At the transition-state theory on r2SCAN+rVV10 level, the reaction [C5H13O2Si]* + Ru(tmm)(CO)3 → [C5H13O2Si]Ru(tmm)(CO)2* + CO (Ru(tmm)(CO)3 = tricarbonyl(trimethylenemethane)ruthenium) at a full inhibitor layer of trimethoxy(propyl)silane (bound by Si(nPr)(OMe)3 + H* → SiC5H13O2* + CH4O; 2.3 per nm²) on hydroxylated monoclinic ZrO2(-111), with 4.5 bridging OH per nm² (1.33 nm² cell, gas at 10 Pa) (remark: not checked against measurements; from a constrained structure, not a true saddle; the final products' energy is unknown; with estimated vibrations) shows a log10 of net reaction events per site per second at 150 °C, disregarding competing reactions of -48.8, a log10 of net reaction events per site per second at 250 °C, disregarding competing reactions of -39.6 and a log10 of net reaction events per site per second at 350 °C, disregarding competing reactions of -33.3.

According to r2SCAN+rVV10, a surface Ti atom (bonded to F and 4 O; 1.4 Å below the surface's top heavy atom; one of 6 alike) of fluorinated anatase TiO2(001), with 4.7 terminal F per nm² (remark: the real surface's full reconstruction is left out) has a Ti–F bond length of 1.74 Å, a shortest Ti–O bond length of 1.79 Å and a largest bond length d(Ti–O) of 2.02 Å.

According to PW6B95-D3(BJ)//ωB97X-D3(BJ), the bimolecular gas-phase addition step H₂ + MoOCl₃ → MoH(OH)Cl₃ (remark: not checked against measurements) has an enthalpy change from reactants to products at 298 K of 66.5 kJ mol⁻¹.

According to ωB97M-V/C-PCM//B3LYP-D4, the aqueous cleavage of the Si-O bond of Si(CH=CH2)(OH)2-OSiH3 (a cluster model of a low-k film or a silane's monolayer) by water (helped by H3PO4) (3 added explicit waters, c(etchant) = 1 mol/L, along the associative path) (remark: this method missed its lab check; in ωB97M-V/SMD it lies below a neighboring minimum, so is no barrier from that side) has a relative Gibbs energy of TS2 (hydrogen transfer, 25 °C, separated reactants as zero) of 85.8 kJ mol⁻¹.

At the ωB97M-V//ωB97X-D3(BJ) level, gaseous Al(AsH3) (name: (arsine)aluminium) shows an Al(3p) character of the attached electron's orbital at the anion's equilibrium geometry of 80 %, a H(1s) character of the attached electron's orbital at the anion's equilibrium geometry of 10 %, an As(4p) character of the attached electron's orbital at the anion's equilibrium geometry of 6 % and an excess-electron orbital RMS radius (optimised anion) of 2.6 Å.

At the PBE0-D3(BJ)/SMD//B3LYP-D4 with no outer waters level, the aqueous conversion of [YCl(OH)(H2O)6]⁺ (dodecahedral, singlet) to [YCl(OH)(H2O)4]⁺ (octahedral, singlet) (reaction balanced with liquid water) (remark: not checked against measurements) shows a standard Gibbs energy change (ΔG°, 25 °C) of -3.7 kJ mol⁻¹.

According to ωB97M-V//ωB97X-D3(BJ), S atom loss from gaseous IrS₂ to form IrS (remark: not checked against measurements; spin-contaminated) has a 0 K bond dissociation energy of 3.84 eV.

According to HSE06 on r2SCAN geometries, the β polymorph of Ga₂O₃ (C2/m) with 9.5×10²⁰ zirconium atoms per cm³ in place of 2.5% of its gallium atoms (charge-neutral periodic doping, site bonded to 6 oxygen atoms, cell fixed to the undoped r2SCAN lattice, no spin-orbit interaction) (remark: this method missed its lab check) has an electron optical effective mass along a from the rigid bands of the pristine host at equal carrier density of 0.424 m0, a m_opt,b of the pristine host under rigid-band electron doping to the same carrier concentration of 0.410 m0 and a m_opt along c* of the pristine host under rigid-band electron doping to the same carrier concentration of 0.405 m0.

At the LDA on r2SCAN geometries level, glide on (111) with slip vector 1/2[1-10] in HfN (hafnium mononitride) (space group Fm-3m) (remark: not checked against measurements) shows a γus (normal and lateral relaxation) of 1657 mJ/m².

At the PBEsol on HSE06 geometries level, a defect pair of P incorporated on the Si sublattice and a N vacancy in beta-silicon nitride (charge +1, spin 1/2, on the N site with 3 Si at a mean 1.74 Å, about C1 symmetry, nucleus: Si with 3 N at 1.72 to 1.75 Å, 3.1 Å from the atom with the most spin) (remark: this charge is never the stable one) shows a N↑ − N↓ in the atom's Voronoi cell of 0.136 electrons.

At the BEEF-vdW on rescaled rev-vdW-DF2 geometries level, Sb in place of one Al atom 4.0 Å below the Al-terminated Al3Ta(110) surface (remark: the same calculation in rev-vdW-DF2 missed its lab check on pure metals) shows a ΔE for host + SbH₃(g) → host with Sb in place of one Al + 3/2 H₂(g) + Al(s) of 0.68 eV.

According to ωB97M-V//r2SCAN+rVV10, the etch step PF3(g) → F (on 1 Hf) + PF2 (on 2 Hf and 1 O) (PF3 breaking its P-F bond) on pristine monoclinic HfO₂(-111) (simulation cell with a 1.31 nm² cross-section parallel to the surface) (remark: not checked against measurements; the path starts from an adduct; the saddle covers only a later part of the step; the saddle covers only part of the step) has an activation energy of the reverse reaction of 0.07 eV.

At the LC-ωPBE-D3(BJ)/SMD//B3LYP-D4 level, the aqueous cleavage of the Si-O bond of SiH3-OSiH3 (a cluster model of hydrogen silsesquioxane) by water (helped by H3PO4) (reactants plus 3 explicit H2O, etchant conc. 1 M, direct non-adduct route) (remark: this method missed its lab check; the change with temperature is unreliable) shows a log10 of the reaction rate per bond in 1/s from the Eyring equation at 80 °C with 1 M etchant of 0.8 and a log10 of the reaction rate per bond in 1/s from the Eyring equation at 160 °C with 1 M etchant of 1.4.

At the r2SCAN+rVV10 level, NbF₅ adsorbed on the α-cristobalite SiO₂ (101) surface (4.9 single silanols nm⁻²) (molecular adsorbate, areal density 0.61 nm⁻²) shows a surface deformation energy of 0.22 eV, a deformation energy of the adsorbate of 0.40 eV, an interaction energy between the deformed adsorbate and the deformed surface of -1.85 eV, an E_ads,nl (nonlocal dispersion part of the adsorption energy) of -0.21 eV, a ZPE change on adsorption of 0.02 eV and a highest harmonic wavenumber of the adsorbate of 736 cm⁻¹.

According to r2SCAN+rVV10, a (10-10) slab in vacuum with 6 cation layers cleaved from bulk wurtzite ZnO (space group P6_3mc) (2 by 1 cell, each surface having taken up 2 HF for every 34 Å²) (remark: not checked against measurements) has a polar displacement in the middle of the film as a fraction of the bulk value, along the bulk displacement direction of 100 %, an in-plane polar displacement of cations relative to anions at the film centre (magnitude) of 0.623 Å and an out-of-plane cation–anion polar displacement magnitude δ⊥ at the film center of 0.000 Å.

According to r2SCAN, a Ga atom (bonded to 4 O; 2.98 Å from the defect) at an O vacancy (charge +2; the missing O was bonded to 1 Ga and 2 Zn; nearest metals Zn at 2.4 Å, Zn at 2.5 Å, Ga at 3.0 Å, Zn at 3.6 Å and Zn at 3.6 Å) in non-crystalline In–Ga–Zn oxide with [In]:[Ga]:[Zn] = 1:1:2 (remark: not checked against measurements; a learned potential made the glass; without the cell's charged background, about 0.2 eV higher per unit of positive charge; with the core hole its sign may differ) has an initial-state Ga 1s binding energy relative to the average for gallium in the defect-free film of 0.43 eV and a defect-induced initial-state shift in the Ga 1s binding energy of the same atom of 0.55 eV.

According to r2SCAN with HSE06 band edges, Cl incorporated on the O sublattice in hexagonal lanthanum(III) oxide (substitutional 1a site bonded to 6 La and 6 O, mean bond length at the site 2.94 Å, atoms exchanged with the pure elemental phases) (remark: a lower state may be missing; not checked against measurements) has a defect formation enthalpy with the Fermi energy at midgap of 1.27 eV and a thermodynamically stable charge state at EF = E_VBM + Eg/2 of 1 e.

At the transition-state theory on HSE06-D3(BJ)//r2SCAN+rVV10 level, the reaction SiH3(g) + Cl* → SiH3Cl(g) (abstraction by a radical) at a surface Si atom that is rebonded to a step on Cl-terminated Si(001)-(2×1) stepped surface whose SB step edges are rebonded (cell cross-section 4.73 nm² parallel to the surface) (remark: r2SCAN+rVV10 missed its lab check on barriers; a barrierless path may exist; an electron probably moves on adsorption; its electronic state is in doubt; the surface has already gained unpaired spins) shows a log10 k (s⁻¹) for barrier crossing from the adsorbed state, 400 °C of 12.2.

According to PBEsol, perovskite KNbO3 ((001) film at +3% biaxial strain, space group Amm2, pseudocubic axes a ≤ b) (remark: not checked against measurements) has an average polar displacement of Nb along a of 0.183 Å, an average b-axis polar displacement of niobium atoms of 0.183 Å and a mean Nb polar displacement along the c axis of 0.000 Å.

According to PBEsol, HfO₂ in the polar orthorhombic Pca2_1 structure with Al replacing 6.25% and Sc replacing 6.25% of the cations, charge-balanced by vacancies on 3.12% of the O sites (zero pressure, single Hf₂₈Al₂Sc₂O₆₂ SQS realization, uniform (no nucleation or domain walls) switching through the tetragonal phase) (remark: not checked against measurements; the tetragonal structure is distorted) has a ferroelectric switching energy barrier of 33.0 meV per formula unit, a ΔE between final and initial polarization states, E_final − E_initial, with dopants kept on their original sites of -6.5 meV per formula unit and a spontaneous polarisation along c, taken as half the switched charge of 42.3 μC/cm2.

At the r2SCAN level, an oxygen vacancy close to the interface between amorphous Al₂O₃ and (-201) β-Ga₂O₃ (z = 4.4 Å into a-Al₂O₃ (z = 0 at interface 2), bonding neighbors: 3 Al) (remark: one site in one model; one charge is only metastable; a nearby site is lower; a lower state of another sort isn't counted; a lower structure may be missing; the same calculation in HSE06 missed its lab check) shows a (+2/+1) CTL referenced to the VBM of β-Ga₂O₃ of 3.12 eV.

At the r2SCAN+rVV10 level, the 180° domain wall on (100) in polar orthorhombic (Pca21) Hf0.5Zr0.5O2 (with the tetragonal pattern kept and the polar layers in register, cations ordered in planes that alternate along c, at -3% biaxial strain across the polar axis) (remark: not checked against measurements) shows a calculated energy band gap (of a single domain, on the supercell's k-mesh) of 4.48 eV, a calculated energy band gap (with the walls, on the supercell's k-mesh) of 4.15 eV, a VBM shift relative to a single domain of 0.16 eV and a conduction band offset relative to a single domain of -0.17 eV.

At the r2SCAN level, hydrogen interstitial (H_i) in a-In-Ga-Zn-O with In:Ga:Zn = 2:1:3 (remark: a learned potential made the glass; not checked against measurements; leaves out levels buried in the valence band; some of its traps are shallow in r2SCAN, and may ionise in a larger cell) shows a standard deviation over sites of the filled Kohn-Sham defect level (charge -1, as a hydroxyl beside two trapped electrons) of 0.34 eV.

At the r2SCAN+rVV10//rev-vdW-DF2 level, the reaction CH2C(O)CHC(CH2)O* → CH2CCHC(CH2)O* + O* on Ni/Si-terminated NiSi(010) (axes b < a < c) (remark: the same calculation in rev-vdW-DF2 missed its lab check) shows an energy barrier for the surface reaction from the adsorbed initial state of 1.61 eV.